Computed values

Sr8Ru15P16 [P-4m2] | DFT (r2SCAN) | modulus of rigidity 49 GPa | modulus of elasticity in tension 124 GPa
BaSrAlSbO6 [F-43m] | DFT (r2SCAN) | theoretical density 6.39 g/cm³ | formation energy with respect to competing phases 29 meV atom⁻¹ | cohesive energy of the solid 5.44 eV per atom
Hf5Ga3 [P63/mcm] | DFT (r2SCAN) (remark: the magnetic order is undecided) | magnetization M 0.1 μB per atom
Sc3Hf3Ru8Bi2 [Pm-3m] | DFT (PBEsol) | theoretical density 11.96 g/cm³ | formation energy with respect to competing phases 58 meV atom⁻¹ | density of states at the Fermi energy 0.24 per eV per atom
ordered Mg1.5Hg0.5Pt3Ga [P3] | DFT (r2SCAN) | magnetization M 0.0 μB per atom
K3Na3LiAl3Ge2O12 [P1] | hybrid DFT (HSE06) | calculated E_gap 4.7 eV
BeAu2HfTe4 [P-42m] | hybrid DFT (HSE06) | calculated E_gap 1.6 eV
calcite-type scandium orthoborate | DFT (r2SCAN) | calculated E_gap 4.8 eV
CaNd2Os3Si9(001) slab [Cmmm] | DFT (r2SCAN) | surface formation energy 1.1 J m-2
Sc4AlN3 [P63/mmc] | DFT (r2SCAN) | magnetization M 0.0 μB per atom
MgZr4O9 [C2/m], Cu interstitial (Cu_i) | the study of a defect (r²SCAN, against HSE06's band edges) | formation energy of the defect with the Fermi level at mid-gap, under growth conditions that favour it 1.39 eV | copper interstitial defect formation energy relative to the pure element, with the Fermi level at midgap 1.39 eV
hafnium(III) nitride [P6_3/mmc] | DFT (PBEsol) | modulus of rigidity 188 GPa | modulus of elasticity in tension 462 GPa; vs experiment: HfN (cubic, Fm-3m): shear modulus 202 GPa; HfN (rock salt, Fm-3m): Young's modulus 498 GPa (orientation average from single-crystal elastic constants)